First-principles data

The removal of one surface atom as H2O(g) on rearranged bare monoclinic HfO2(001) after adsorption of 2.8 HCl/nm² (surface unit cell of 1.05 nm²) was studied in r2SCAN+rVV10 (remark: not checked against measurements; an upper bound), where its ΔE_rem (minimum over sites found, any ligands supplied by the surface) equals 1.99 eV.

The removal of one surface atom as SiCl4(g) on initially bare, fully dehydroxylated (siloxane-bridged) α-quartz SiO2(0001) after loss of 7.0 O/nm² and uptake of 2 Cl per O lost (surface unit cell of 1.44 nm²) was studied in RPBE//r2SCAN+rVV10 (remark: not checked against measurements; a rebuilt layer, which a real surface needn't reach; an upper bound), where its ΔE_rem (minimum over sites found, any ligands supplied by the surface) equals 2.66 eV.

The removal of one surface atom as SiBr4(g) on initially clean Si(100)-p(2×2) with buckled dimers after adsorption of 6.8 HBr molecules per nm² (surface unit cell of 1.18 nm²) was studied in r2SCAN+rVV10 (remark: not checked against measurements; a rebuilt layer, which a real surface needn't reach; an upper bound), where its ΔE_rem (minimum over sites found, any ligands supplied by the surface) equals 2.93 eV.

Within r2SCAN+rVV10, the removal of one surface atom as AlF(g) on F-covered Al(110) at a coverage of 4.4 F atoms/nm², starting from the clean surface (surface unit cell of 0.90 nm²) (remark: not checked against measurements; a rebuilt layer, which a real surface needn't reach; an upper bound) is found to have a ΔE_rem (minimum over sites found, any ligands supplied by the surface) of 2.64 eV.

Within RPBE//r2SCAN+rVV10, the removal of one surface atom as RuF4(g) on F-covered Ru(0001) at a coverage of 5.3 F atoms/nm², starting from the clean surface (surface unit cell of 0.76 nm²) (remark: not checked against measurements; an upper bound) is found to have a ΔE_rem (minimum over sites found, any ligands supplied by the surface) of 5.06 eV.

The removal of one surface atom as H2O(g) on otherwise bare amorphous Al2O3 slab carrying 7.2 adsorbed HCl per nm² (surface unit cell of 1.11 nm²) was studied in HSE06//r2SCAN+rVV10 (remark: not checked against measurements; a rebuilt layer, which a real surface needn't reach; an upper bound; one patch of a glass that a learned potential made), where its ΔE_rem (minimum over sites found, any ligands supplied by the surface) equals 1.13 eV.

Within RPBE//r2SCAN+rVV10, the removal of one surface atom as GeBr4(g) on Br-covered Ge(100) at 6.3 Br atoms/nm², starting from the clean p(2×2) buckled-dimer surface (surface unit cell of 1.28 nm²) (remark: not checked against measurements; an upper bound) is found to have a ΔE_rem (minimum over sites found, any ligands supplied by the surface) of 2.88 eV.

The removal of one surface atom as RuCl4(g) on initially clean RuO2(110) with 7.7 nm⁻² of O replaced, each by 2 Cl (surface unit cell of 1.18 nm²) was studied in rev-vdW-DF2//r2SCAN+rVV10 (remark: not checked against measurements; a rebuilt layer, which a real surface needn't reach; an upper bound; its electronic state is in doubt), where its ΔE_rem (minimum over sites found, any ligands supplied by the surface) equals 2.88 eV.

Within rev-vdW-DF2//r2SCAN+rVV10, the removal of one surface atom as InCl3(g) on Cl adsorbed on clean InP(110), coverage 10.9 nm⁻² (surface unit cell of 1.47 nm²) (remark: not checked against measurements; a rebuilt layer, which a real surface needn't reach; an upper bound) is found to have a ΔE_rem (minimum over sites found, any ligands supplied by the surface) of 1.98 eV.

The removal of one surface atom as Ni(g) on S-covered Ni(111) at a coverage of 19.2 S atoms/nm², starting from the clean surface (surface unit cell of 0.62 nm²) was studied in r2SCAN+rVV10 (remark: not checked against measurements; a rebuilt layer, which a real surface needn't reach; an upper bound; its electronic state is in doubt), where its ΔE_rem (minimum over sites found, any ligands supplied by the surface) equals 5.43 eV.

Within r2SCAN+rVV10, the removal of one surface atom as GeI(g) on Si0.5Ge0.5(100)-(2×1), with one H on each dimer atom, after replacing 6.5 H per nm² by I (1.23 nm² cell) (remark: not checked against measurements; an upper bound; one random arrangement of the alloy) is found to have a ΔE_rem (minimum over sites found, any ligands supplied by the surface) of 4.98 eV.

The removal of one surface atom as Cu(g) on H-covered Cu(100) at a coverage of 15.8 H atoms/nm², starting from the clean surface (surface unit cell of 1.01 nm²) was studied in rev-vdW-DF2//r2SCAN+rVV10 (remark: not checked against measurements; a rebuilt layer, which a real surface needn't reach; an upper bound), where its ΔE_rem (minimum over sites found, any ligands supplied by the surface) equals 3.41 eV.

Within HSE06//r2SCAN+rVV10, the removal of one surface atom as GaCl3(g) on hydroxylated β-Ga2O3(010), with 5.8 terminal OH and 5.8 bridging OH per nm², after adsorbing 4.4 HCl per nm² (1.37 nm² cell) (remark: not checked against measurements; an upper bound) is found to have a ΔE_rem (minimum over sites found, any ligands supplied by the surface) of 2.37 eV.

The removal of one surface atom as NH3(g) on AlN(10-10), with one OH on each top Al and one H on each top N, after adsorbing 4.3 HCl per nm² (surface unit cell of 0.93 nm²) was studied in r2SCAN+rVV10 (remark: not checked against measurements; a rebuilt layer, which a real surface needn't reach; an upper bound; the starting surface has a lower form), where its ΔE_rem (minimum over sites found, any ligands supplied by the surface) equals 2.45 eV.

Within HSE06//r2SCAN+rVV10, the removal of one surface atom as GaF3(g) on initially bare GaAs(110), after adsorbing 6.7 HF per nm² (1.35 nm² cell) (remark: not checked against measurements; an upper bound) is found to have a ΔE_rem (minimum over sites found, any ligands supplied by the surface) of 2.45 eV.

The removal of one surface atom as PtCl4(g) on Cl-covered Pt(110) at a coverage of 6.9 Cl atoms/nm², starting from the clean surface (surface unit cell of 0.87 nm²) was studied in RPBE//r2SCAN+rVV10 (remark: not checked against measurements; an upper bound; r2SCAN+rVV10's magnetism here may be an artefact), where its ΔE_rem (minimum over sites found, any ligands supplied by the surface) equals 3.57 eV.